a free-standing (-111) film of 6 cation layers cut from monoclinic (P21/c) HfO2, bare, doped with 1 Mg for Hf and 1 O vacancy per 44 Å² cell, dopants in the outermost cation layer / LDA on r²SCAN+rVV10 geometries (remark: not checked against measurements) / solution energy (taking up rock-salt MgO and giving off monoclinic HfO2) 0.293 eV per Mg / doping-induced change in the vacuum level difference (dopant-side surface minus opposite surface) -0.29 eV